According to DFT-r2SCAN, an O atom (bonded to 2 Ga and 1 Zn; 3.71 Å from the defect) at interstitial H (charge -1; as H on metal; nearest metals In at 1.7 Å, Zn at 2.7 Å, Zn at 2.9 Å, Ga at 3.3 Å and Ga at 3.8 Å) in amorphous 2:3:1 indium-gallium-zinc oxide (remark: such values missed their lab check; a learned potential made the glass; usually not the lowest form at this charge; includes a lasting rearrangement of the glass; the sign means little, as η is near 1) has a quadrupole coupling C_Q of ¹⁷O of 5.37 MHz and a field-gradient asymmetry η of 0.93. At the LAK on r2SCAN geometries level, an O atom (bonded to 2 Ga and 1 Zn; 3.24 Å from the defect) at interstitial H (charge +1; as a hydroxyl; nearest metals Ga at 2.4 Å, Ga at 2.5 Å, Ga at 2.6 Å, Zn at 2.9 Å and Zn at 3.1 Å) in amorphous gallium zinc oxide with an atomic Ga:Zn ratio of 1:1 (remark: such values missed their lab check; a learned potential made the glass; includes a lasting rearrangement of the glass) shows a quadrupole coupling C_Q of ¹⁷O of 5.02 MHz. According to LAK on r2SCAN geometries, an O atom (bonded to 1 In and 3 Ga at 1.85 to 2.50 Å) in amorphous indium gallium oxide with an atomic In:Ga ratio of 1:2 (pristine, quenched model 3) (remark: such values missed their lab check; a learned potential made the glass; the sign means little, as η is near 1) has a quadrupole coupling C_Q of ¹⁷O of -2.54 MHz. At the r2SCAN with semicore states level, an O atom (bonded to 3 In and 1 Ga at 1.97 to 2.31 Å) in amorphous In-Ga oxide (In:Ga = 2:1) (defect-free, quenched sample 5) (remark: such values missed their lab check; a learned potential made the glass) shows a quadrupole coupling C_Q of ¹⁷O of 3.66 MHz. According to LAK on r2SCAN geometries, an O atom (bonded to 3 Ga; 3.44 Å from the defect) at an O vacancy holding one H (charge -1; as H on metal; the missing O was bonded to 3 Ga; nearest metals Ga at 1.7 Å, Ga at 1.9 Å, Ga at 2.1 Å, Ga at 3.1 Å and Ga at 3.3 Å) in am-Ga2O3 (remark: such values missed their lab check; a learned potential made the glass; metals trap two of the electrons; includes a lasting rearrangement of the glass) has a quadrupole coupling C_Q of ¹⁷O of 5.29 MHz. According to LAK on r2SCAN geometries, an O atom (bonded to 2 In and 1 Ga at 1.86 to 2.18 Å) in amorphous indium gallium oxide with an atomic In:Ga ratio of 1:5 (pristine, quenched model 5) (remark: such values missed their lab check; a learned potential made the glass) has a quadrupole coupling C_Q of ¹⁷O of 3.48 MHz.